crystal, method, dipole moment [D]
gaseous WOCl3F, ωB97X-D3(BJ), 0.60
gaseous PtH(GeH3)Cl2(CO)2, ωB97X-D3(BJ), 5.00